DFT results

formula; space group; system; method; result
LaOsAl₄; Pmma, orthorhombic; +2.4% (010) biaxial strain; r²SCAN+rVV10; density of states within about 0.4 eV of the Fermi energy 0.377 states/eV per atom
Zr₂Fe₂GeSb; I4̄2d, tetragonal; -; r2SCAN; "density of states within about 0.4 eV of the Fermi energy 0.366 states/eV per atom; spin polarisation in the vicinity of the Fermi level -84.57 %; maximum local spin moment 1.912 μB"
Pt₂CoRu₅Al₈; I4/mmm, tetragonal; +2% (100) biaxial strain; PBEsol; "density of states within about 0.4 eV of the Fermi energy 0.536 states/eV per atom; energy difference ΔE with respect to the unstrained lattice 12.74 meV per atom; average in-plane normal stress (+ tensile, − compressive) 7.534 GPa"
Y₃Lu₃Zn₂N₂; R3̄m, rhombohedral; -; HSE06; density of states within about 0.4 eV of the Fermi energy 0.528 states/eV per atom
Rh₂Ni₄In₇Sn; Pm, monoclinic; same cell size and shape as Rh₂Pt₄In₇Sn; r2SCAN; density of states within about 0.4 eV of the Fermi energy 0.625 states/eV per atom
ScBi₃Ru₂O₉; C2/m, monoclinic; pressurized to 20 GPa; PBEsol; "density of states within about 0.4 eV of the Fermi energy 0.463 states/eV per atom; maximum local spin moment 0.000 μB"
TiSb₄; Ibam, orthorhombic; same cell size and shape as TiBi₄; r2SCAN; density of states within about 0.4 eV of the Fermi energy 0.591 states/eV per atom
Pd₇Ge₂Si₂; P3m1, trigonal; -; vdW-DF-C09; density of states within about 0.4 eV of the Fermi energy 0.322 states/eV per atom